Simulation summary

zincblende zinc sulphide, V_Zn, charge -2, atom: S with 3 Zn at 2.26 Å, 2.2 Å from the defect
functional: DFT (r2SCAN)
ground-state q_Bader(S): -0.89 e
shift in the QTAIM atomic charge of S from its value in the defect-free crystal: 0.05 e

Sn-doped BAs (F-43m, 6.25% of B sites substituted, 2.3×10²¹ cm⁻³), periodic array of neutral dopants, at the undoped r2SCAN lattice, no spin-orbit coupling
functional: HSE06 on r2SCAN geometries
remark: not checked against measurements
ΔE_V on doping (host-core aligned): 0.023 eV
unfolded spectral weight of the valence band maximum: 92 %
projection of the VBM state onto Sn: 6.4 %
ΔE_CBM (doped minus undoped, host cores aligned): -0.254 eV
spectral weight retained by the conduction band edge: 93 %
Sn-projected weight of the conduction-band edge: 10 %

amorphous gallium zinc oxide with an atomic Ga:Zn ratio of 1:5, Ga atom (bonded to 4 O; 3.49 Å from the defect) at interstitial H (charge -1; as H on metal; nearest metals Zn at 1.6 Å, Zn at 1.7 Å, Zn at 3.1 Å, Zn at 3.5 Å and Ga at 3.5 Å)
functional: DFT (r2SCAN)
remark: not checked against measurements; a learned potential made the glass; usually not the lowest form at this charge; includes a lasting rearrangement of the glass; without the cell's charged background, about 0.2 eV higher per unit of positive charge; with the core hole its sign may differ
Ga 1s binding energy shift without final-state effects, relative to the Ga average in the defect-free film: -0.02 eV
initial-state contribution to the Ga 1s binding energy shift, referenced to the same atom with no defect present: -0.05 eV

monoclinic zirconium dioxide in P2_1/c, no. 14, Mg_Zr-N_O, charge +2, spin 1/2, on the O site with 3 Zr at a mean 2.09 Å, about C1 symmetry, nucleus: O with 1 N at 1.36 Å and 2 Zr at 2.17 to 2.28 Å, 1.36 Å from the atom with the most spin
functional: r2SCAN on HSE06 geometries
¹⁷O C_Q: -11.5 MHz
spin density integrated over the atom's Voronoi cell: 0.130 electrons